L12 CoPd3 by MVS => net magnetic moment 0.82 μB per atom [experimental value: CoPd3 (phase not stated): saturation moment per atom 0.84 μB]
HfNi2Ge (P6_3/mmc, #194) by r²SCAN => volume 14.0 Å³ per atom
barium metasilicate (BaSiO3) (R-3m, #166), uniaxially strained by -3% along [1-100] by PBEsol => lowest optical phonon at the zone centre (negative if imaginary) 106.8 cm⁻¹, mean electronic relative permittivity 3.991, long-wavelength refractive index (mean over directions) 1.998 [experimental value: unstrained BaSiO3 (amorphous): refractive index 1.646 (at 589 nm)]
Li2CuSbS4 (I-4) by HSE06 (remark: doubtful: it includes the strain energy of another functional's geometry) => formation energy -0.73 eV per atom
La3CuSnSe7 (P63) by PBEsol => lowest optical phonon at the zone centre (negative if imaginary) 41.30 cm⁻¹
ordered Ta0.5Nb1.5Ni (Amm2, #38), -1.6% (100) biaxial strain by r2SCAN+SOC => volume 15.3 Å³ per atom
silver orthothiophosphate (Ag3PS4) (P-43m, #215) by BLYP (remark: without LO-TO splitting) => highest zone-center phonon frequency 407 cm⁻¹
Rb3Bi3Te2SSe3 (Cm, #8) by r²SCAN (remark: without LO-TO splitting) => highest zone-center phonon frequency 202 cm⁻¹